Simulation summary

Crystal; Symmetry; Case; Theory; Remark; Result
Mg2ZnS3; Imm2; -; HSE06; -; calculated minimum vertical gap between the valence and conduction bands 4.08 eV
InGaTe3Se2; Cm; temperature: 300, bands: hse06, carriers: electrons, doping: 19; r2SCAN's bands fitted to HSE06's (with spin-orbit coupling); -; HSE06+SOC band gap of the bands used 0.95 eV
SnSiO4; I41/amd; -; HSE06; -; calculated energy gap 4.2 eV
Bi3Os3O11; Pn-3; -; r2SCAN, intrinsic part, bands filled at 300 K; without its moments; "spin Hall conductivity (r2SCAN) 231 ħ/e S/cm; SHC for spin along the spin-current direction (r2SCAN) 79 ħ/e S/cm"
AlSBr; Pna21; -; HSE06+D3; -; calculated energy gap 4.8 eV
Ca4SbBr5; Cmmm; -; r2SCAN+rVV10; -; atomic volume 32 Å^3/atom
BaCaMgCd6P6; P312; -; r2SCAN; -; "density 5.09 g/cm^3; energy relative to competing phases 60 meV atom⁻¹; atomization energy per atom 2.73 eV per atom"
Cu2ZnGeTeS3; Cm; -; r2SCAN; -; ΔE_f -0.4 eV per atom
KHg2NbMo2Te2Se4; Cm; -; r2SCAN+rVV10; -; ΔE_f -0.7 eV per atom
Ag3Zn5Al3; P3m1; -; r2SCAN; -; net magnetization 0.0 μB per atom
BaC2O5; Pc; -; HSE06; without LO-TO splitting; highest phonon wavenumber at q = 0 (without LO–TO splitting) 1746 cm⁻¹
Mn2AsF; I212121; -; HSE06; -; calculated energy gap 0.5 eV